Calculated properties

According to HSE06, tetragonal PtCu [I4₁/amd] (remark: doubtful: it includes the strain energy of another functional's geometry) has a formation energy of -0.14 eV per atom.

According to LDA, Al2Ge2O7 [C2/c] (remark: doubtful: it includes the strain energy of another functional's geometry) has a formation energy of -2.59 eV per atom.